DFT results

formula; space group; functional; result
Mg2MnTe3; Cc, #9; HSE06; "calculated minimum direct energy gap 3.31 eV; calculated energy gap including spin-orbit interaction 3.04 eV"
MgIn3; Pm-3m, #221; r2SCAN; "reflectivity for light of wavelength 450 nm 90 %; reflectivity for light of wavelength 550 nm 90 %; reflectivity for light of wavelength 633 nm 90 %; reflectivity for light of wavelength 650 nm 90 %"
FeAl2; Pnma, #62; r2SCAN; "average net Bader charge per Fe atom -2.27 e; average net Bader charge per Al atom 1.14 e"
Cs2In2As2O7; Imm2, #44; HSE06; "calculated minimum direct energy gap 4.06 eV; calculated energy gap including spin-orbit interaction 4.02 eV"
GdCu2O4; I4_1/a, #88; r2SCAN; "magnitude of the Cu quadrupole coupling constant 50.6 MHz; highest NQR transition frequency for Cu 25.4 MHz; O-site Vzz 9.48 ×10²¹ V/m²; EFG asymmetry (O) 0.68; magnitude of the O quadrupole coupling constant 5.87 MHz; highest NQR transition frequency for O 1.64 MHz"
La7Rh17P12; C2/m, #12; r2SCAN; bulk resistivity times mean free path along the axis where the product is largest 96.9 ×10⁻¹⁶ Ω m²
CeZrN2Te; P21/m; r2SCAN; r2SCAN gap without SOC 0.49 eV
BaFe(BO3)2; P-1; r2SCAN+U; average on-site plus induced spin moment μs per Fe 4 Bohr magnetons
Sc3Ni4; R-3, #148; r2SCAN; "ε″ (interband, 3 eV) 14; ε″ (interband, 5 eV) 8.0"
MnRh; Cmmm; r2SCAN; "free-carrier plasma frequency 3.99 eV; r.m.s. Fermi speed 3.43 ×10⁵ m/s; product of electrical resistivity ρ and carrier mean free path λ 12.6 ×10⁻¹⁶ Ω m²; minimum plasma frequency 2.98 eV; maximum plasma energy ħω_p 4.49 eV; resistivity–mean free path product along the best axis 9.78 ×10⁻¹⁶ Ω m²"
RbSr2PuO5; Immm, #71; r2SCAN shifted to the HSE06 gap; "index of refraction for a-polarized light (589 nm) 1.88; refractive index n along [010] at λ = 589 nm 1.89; c-axis refractive index at 589 nm 1.98"
KBa2P5; Cmc2_1, #36; HSE06; calculated bandgap 1.15 eV
Ba2Pd3PtIn4; P-4m2, #115; r2SCAN; "real part of the dielectric function at 633 nm -11; optical dielectric constant (imaginary part, 633 nm) 13"
AgPaV2O8; P-3m1; r2SCAN; E(VB) − E(VB−1) 0.00 eV
Tl5AgI6; C2/m, #12; r2SCAN+rVV10; "mean Tl Bader volume 33.5 Å3; mean Ag Bader volume 22.3 Å3; mean I Bader volume 46.4 Å3"
Ba2MgIn3Sn4; P-4m2; r2SCAN; "volume-normalized absorption cross section of a small nanosphere in water (400–700 nm) 12 μm²/μm³; volume-normalized absorption cross section of a small nanosphere in water (700–1350 nm) 5.3 μm²/μm³"